DFT results

According to HSE06, C replacing O near the interface of an amorphous Al2O3 layer on amorphous InGaZn4O7 (0.3 Å into the amorphous Al2O3 from interface 1) (remark: one site in one model; shallow levels aren't counted; includes a wider rearrangement of the stack; its depth differs with its charge) has a stable charge with the Fermi level at the VBM of amorphous InGaZn4O7 of 6 e and a stable charge with the Fermi level at the CBM of amorphous InGaZn4O7 of 2 e.
At the TASK level, N replacing O near the interface of an amorphous HfO2 layer on amorphous InGaZn4O7 (2.8 Å into the amorphous HfO2 from interface 2, at a site bonded to 3 Hf + 1 Zn) (remark: one site in one model; shallow levels aren't counted; includes a wider rearrangement of the stack; a more oxidized form may be more stable) shows a stable charge with the Fermi level at the VBM of amorphous InGaZn4O7 of 5 e and a stable charge with the Fermi level at the CBM of amorphous InGaZn4O7 of -1 e.